1. shorted MIM capacitor with a wurtzite Al0.67Sc0.33N(0001) dielectric and Mo(110) electrodes, 8 cation planes thick, ordered alloy with zigzag chains of the rarer cation, bcc Mo strained to fit the film, single domain, with 1/3 F added for each outermost cation at its top interface, polarized toward the top interface, at the interface that the polarization points away from: r²SCAN+rVV10 (remark: not checked against measurements) number of contacts from film N to electrode Mo, normalized by interface area 19.3 per nm², minimum distance between N in the film and Mo in the electrode 2.06 Å, avg. contact length, film N to electrode Mo 2.33 Å, number of contacts from film Al to electrode Mo, normalized by interface area 13.3 per nm², minimum distance between Al in the film and Mo in the electrode 2.66 Å, avg. contact length, film Al to electrode Mo 2.92 Å